Computed values

According to rev-vdW-DF2, the band of the Hf-O stretch of OH bonded to Hf (the 3rd highest in wavenumber of 3 such; 2 modes per cell) at the reacting site before the step Hf-O-H* + ZrCl4 → Hf-O-ZrCl3* + HCl (earlier: HfCl4 binds at O-H and loses Cl as HCl, then H2O replaces the grafted group's Cl with OH, releasing HCl (three times)) on hydroxylated α-cristobalite SiO2(101) (single silanols, 4.9 OH/nm²) (1.6 nm² surface cell) has an average length of the stretching bonds of 2.024 Å. According to GGA-PBEsol, the band of the Si-Si stretch of SiH3 bonded to Si (mixed with the motion of the slab's own bonds; one mode per cell) at the reacting site after the step Si2H6(g) → SiH3* + SiH3* (at the two atoms of one dimer (bare Si and bare Ge)) on H/Si(001)-(2×1) (fully covered apart from the reacting sites) (2.4 nm² surface cell) (remark: the product may have lower forms) has an average length of the stretching bonds of 2.349 Å.